Calculated properties

formula & space group & theory & remark & energy of mixing from CoGaGe and NiGaGe in the P4/nmm structure [meV/atom] \\
\hline
CoNiGa2Ge2 & P-4m2 & DFT-LDA & doubtful: it includes the strain energy of another functional's geometry & 6.597 \\